{"formula": "yavapaiite-type SnBaP₂O₈", "case": "-1.5% uniaxial strain along [010]", "xc": "DFT-PBE", "me* [mₑ]": 0.69}